Calculated properties

| compound | symmetry | case | theory | remark | result |
|---|---|---|---|---|---|
| SnGe | P-6m2, no. 187 | uniaxially strained by -3% along [0001] | r2SCAN | - | volume 28.2 Å³ per atom |
| MgBaO<sub>2</sub> | P4/nmm, no. 129 | - | PBEsol | doubtful: the cell is unstable against strain in DFT | elastic constant C11 98.90 GPa; elastic constant C12 175.0 GPa; elastic constant C13 42.74 GPa; elastic constant C33 173.6 GPa; elastic constant C44 39.77 GPa |